DFT results

Formula  Symmetry  Method  Bulk modulus [GPa]
Pd4LaCsSi4  P4/mmm  DFT (r2SCAN)  45
TlLiNaRbF6  P21/c  DFT (r2SCAN)  36
Hf6Ge4Si4SbTe  Pmm2  DFT (r2SCAN)  121
Mo6Sc2BiLiO24  P21  DFT (r2SCAN)  18
Sn2SrBaS4  Pc  r2SCAN+rVV10  36
SnCu2BaSeS3  Ama2  DFT (r2SCAN)  48
Ru2AcGe2  I4/mmm  DFT (r2SCAN)  111
MgAlB4  P6/mmm  r2SCAN+rVV10  180
Be3N2  P63/mmc  DFT (r2SCAN)  223
Mg4KP3  R-3m  DFT (r2SCAN)  44
scheelite-type LuAsO4  -  DFT (r2SCAN)  170
WSi2O6  C2/c  r2SCAN+U  107
ScPt2In  P63/mmc  DFT (r2SCAN)  151
CuIr3Sc4Ba  P4/nmm  DFT (r2SCAN)  31
MnLuB2  Pnma  DFT (r2SCAN)  134
SnTh2O5  P-3m1  DFT (r2SCAN)  76